Task: estimate the r²SCAN+rVV10 result for the band of the rock of CH3 bonded to C (mixed with the wag of CH2 bonded to C and Mo; the lower in wavenumber of 2 such; one mode per cell) at the reacting site after the step O-MoCl4* + BEt3 → O-MoEtCl3* + BEt2Cl (earlier: MoCl5 binds at O-H and loses Cl as HCl) on (101) surface of α-cristobalite SiO2 with 4.9 Q³ silanols/nm² (cell covering 1.6 square nanometres) (remark: not checked against measurements; the product may have lower forms).
Answer: infrared intensity per cell for polarization perpendicular to the surface 46 km/mol

Task: estimate the PBEsol result for the band of the C-H stretch of CH2 bonded to C and N (mixed with the symmetric C-H stretch of CH3 bonded to N; the lower in wavenumber of 2 such; 2 modes per cell) at the reacting site before the step N-Hf(NH2)(NEtMe)2* + NH3 → N-Hf(NH2)2(NEtMe)* + HNEtMe (earlier: Hf(NEtMe)4 binds at N-H and loses NEtMe as HNEtMe, then NH3 replaces the grafted group's NEtMe with NH2, releasing HNEtMe) on β-Si3N4(0001) surface terminated with 6.0 NH2 and 6.0 NH per nm² (cell covering 1.5 square nanometres) (remark: not checked against measurements; rough, from few k-points).
Answer: absolute IR intensity A per cell (E ∥ surface, both directions summed) 340 km/mol

Q: What does PBEsol give for the band of the bend of OH bonded to In and Zr (the 2nd highest in wavenumber of 3 such; one mode per cell) at the reacting site after the step O-ZrCl3* + H2O → O-ZrCl2(OH)* + HCl (earlier: ZrCl4 binds at O-H and loses Cl as HCl) on amorphous InGaZnO4 surface carrying 6.9 × 10¹⁴ OH/cm² (cell covering 1.2 square nanometres) (remark: not checked against measurements; one small patch, and a learned potential made the glass; other bonds also changed, which the equation doesn't show; the product may have lower forms)?
A: The infrared intensity per cell for polarization perpendicular to the surface is 45 km/mol.

Task: estimate the PBEsol result for the band of the C-H stretch of CH bonded to two C and Ru (5 modes per cell) at the reacting site after the step RuCp2 → Ru(C5H5)* + C5H5* on Ir(111) with a (2×2) O adlayer at quarter-monolayer coverage in fcc hollows (cell covering 1.0 square nanometres) (remark: not checked against measurements; the product may have lower forms).
Answer: infrared intensity per cell for polarization perpendicular to the surface 1.1 km/mol

Q: What does r²SCAN+rVV10 give for the band of the skeletal bend at Si bonded to three C and three Mo (mixed with the Mo-C stretch of CH3 bonded to Mo and Si; symmetric Mo-Si stretch of Si bonded to three C and three Mo; one mode per cell) at the reacting site after the step SiMe3(NMe2) → SiMe3* + NMe2* on bare molybdenum (110) substrate (cell covering 1.1 square nanometres) (remark: not checked against measurements; the product may have lower forms)?
A: The infrared intensity per cell for polarization perpendicular to the surface is 5.3 km/mol.

Q: What does r²SCAN+rVV10 give for the band of the rock of CH3 bonded to N (mixed with the antisymmetric N-C stretch of CH3 bonded to N; the lower in wavenumber of 2 such; 12 modes per cell) at the reacting site after the step Ti(NMe2)4 → Ti(NMe2)3* + NMe2* on Ru(0001) with a (2×2) O adlayer at quarter-monolayer coverage in hcp hollows (cell covering 1.0 square nanometres) (remark: not checked against measurements; the product may have lower forms)?
A: The infrared intensity per cell for polarization perpendicular to the surface is 6.1 km/mol.

Q: What does rev-vdW-DF2 give for the band of the skeletal bend at N bonded to two C and Mo (mixed with the skeletal bend at Mo bonded to three N and Si; Mo-N stretch of N bonded to two C and Mo; one mode per cell) at the reacting site after the step Si-H* + Mo(NtBu)2(NMe2)2 → Si-Mo(NtBu)2(NMe2)* + HNMe2 on H–Si(100)(2×1) with one Si–H bond per dimer atom (cell covering 1.2 square nanometres) (remark: not checked against measurements; the product may have lower forms; less sure, as it couples to atoms that were held)?
A: The infrared intensity per cell for polarization perpendicular to the surface is 0.0 km/mol.

Q: What does r²SCAN+rVV10 give for the band of the Hf-O stretch of OH bonded to two Hf (the lower in wavenumber of 2 such; one mode per cell) at the reacting site after the step O-H* + HfCl4 → O-HfCl3* + HCl on (-111) facet of monoclinic HfO2 hydroxylated to 2.3 terminal and 2.3 bridging OH sites per nm² (cell covering 1.3 square nanometres) (remark: not checked against measurements; the product may have lower forms; less sure, as it couples to atoms that were held)?
A: The infrared intensity per cell for polarization perpendicular to the surface is 4.7 km/mol.